DFT results

We ran PBEsol ΔSCF on r2SCAN+rVV10 geometries on a surface In atom (bonded to 5 O, and to N of the adsorbate; 0.9 Å below the adsorbate-free surface's top heavy atom; one of 2 alike) beside intact adsorbed Hf(NEtMe)4 on bare bixbyite In2O3(111) (coverage 0.56 per nm²) (remark: its lab check passed, but had no case like this; its calibration, in a metal, may not carry over) and found that its In 3d5/2 binding energy (referenced to the vacuum level of the adsorbate-free surface, calibrated to one measured line) is 449.35 eV.